Simulation summary

In experiments on AlN (P63mc), the thermal conductivity is 285 W/(m K) (hexagonal). r2SCAN + Boltzmann transport (3- and 4-phonon and isotope scattering) gives AlN (directionally averaged) (remark: only informally compared with measurements) a lattice thermal conductivity at 200 K of 743 W/(m K), a lattice thermal conductivity at 300 K of 345 W/(m K), a lattice thermal conductivity at 400 K of 222 W/(m K) and a lattice thermal conductivity at 600 K of 130 W/(m K).